DFT results

HSE run on Ti2AgAl3 (space group R-3m), silicon-on-aluminum substitution (Si_Al), site fraction 1/12 finished: substitution energy = 0.2 eV
r²SCAN run on AlNbO4 (space group P2/c), neutral niobium on the aluminum site (Nb_Al), 48-atom supercell (remark: doubtful) finished: largest spin moment on one atom = 0.623 μB
r²SCAN run on TaV5W4 (space group P4/mmm) finished: volume = 15 Å³/atom
HSE run on In2Al (space group Fddd), (010)-oriented surface, 4.8-Å-thick slab finished: work function = 4.2 eV
PET-MAD-S 1.6 (machine-learned potential) run on TaNbAs2 (space group Pc) finished: formation energy = -0.7 eV/atom
r²SCAN run on TiTa3Co7Cu (space group P3m1), nickel-on-cobalt substitution (Ni_Co) (next to 6 Co), site fraction 1/21 (remark: doubtful) finished: density of states within about 0.4 eV of the Fermi level = 1.026 states/eV per atom, spin polarisation near the Fermi level = -6.18 %, net spin moment of the cell = 30.61 μB, largest spin moment on one atom = 1.637 μB
r²SCAN+D3(BJ) run on Cu4As (space group I4/m), (110)-oriented surface, 4.1-Å-thick slab (remark: doubtful: it includes the strain energy of another functional's geometry) finished: surface energy = 2.1 J/m2
AM05 run on Hf2RuSi2 (space group C2/m), cobalt-on-ruthenium substitution (Co_Ru), site fraction 1/6 (remark: doubtful: it includes the strain energy of another functional's geometry) finished: substitution energy = 0.0 eV
r²SCAN run on Y2Mn2Ga2B (space group C2/m) finished: volume = 17 Å³/atom
r²SCAN run on Nb4B2SnGe (space group P-6m2), neutral Ge vacancy, 32-atom cell, from the pure elements finished: formation energy = 2.4 eV
vdW-DF-C09 run on Ir4CuAl5 (space group P4/mmm), (110)-oriented surface, 8.4-Å-thick slab (remark: doubtful: it includes the strain energy of another functional's geometry) finished: surface energy = 2.3 J/m2
PET-MAD-S 1.6 (machine-learned potential) run on LaNi3Cu2 (space group P6/mmm), neutral native lanthanum interstitial (La_i), relative to the pure elements, supercell of 36 atoms finished: formation energy = 0.7 eV